First-principles data

With DFT-PBEsol, we obtain for a lone Cr adatom on stepped Cu(111) at the B step (triangular microfacet) (remark: the same calculation in r2SCAN+rVV10 missed its lab check on metal adatoms) an adsorption energy at the step's foot, from the free atom (negative if bound) of -3.257 eV. Calculations on a lone Sb adatom on stepped Ag(111) at the B step (triangular microfacet) with RPBE (remark: not checked against measurements) yield an adsorption energy at the step's foot, from the free atom (negative if bound) of -2.683 eV. Calculations on a lone Zn adatom on stepped Ti(0001) at the B step (triangular microfacet) with r2SCAN+rVV10 (remark: this method missed its lab check on metal adatoms) yield an adsorption energy at the step's foot, from the free atom (negative if bound) of -2.242 eV. With RPBE, we obtain for a lone Ta adatom on stepped Pt(111) at the B step (triangular microfacet) (remark: the same calculation in r2SCAN+rVV10 missed its lab check on metal adatoms; the adatom is metastable, as it's lower once it enters or rearranges the surface; the program warned about an electronic state) an adsorption energy at the step's foot, from the free atom (negative if bound) of -8.472 eV. Calculations on a single Zn adatom at a B step (with a triangular microfacet) of Al(111) with DFT-PBEsol (remark: the same calculation in r2SCAN+rVV10 missed its lab check on metal adatoms) yield an adsorption energy at the step's foot, from the free atom (negative if bound) of -1.493 eV. With RPBE, we obtain for an isolated Ti adatom at the A step of stepped Pd(111) (square microfacet) (remark: the same calculation in r2SCAN+rVV10 missed its lab check on metal adatoms; the adatom is metastable, as it's lower once it enters or rearranges the surface; the program warned about an electronic state; the slab's magnetism may be an artefact) an adsorption energy at the step's foot, from the free atom (negative if bound) of -6.634 eV. With RPBE, we obtain for a lone Zr adatom on stepped Rh(111) at the B step (triangular microfacet) (remark: the same calculation in r2SCAN+rVV10 missed its lab check on metal adatoms) an adsorption energy at the step's foot, from the free atom (negative if bound) of -7.590 eV. With r2SCAN+rVV10, we obtain for an isolated Rh adatom at the A step of stepped Re(0001) (square microfacet) (remark: this method missed its lab check on metal adatoms) an adsorption energy at the step's foot, from the free atom (negative if bound) of -6.755 eV.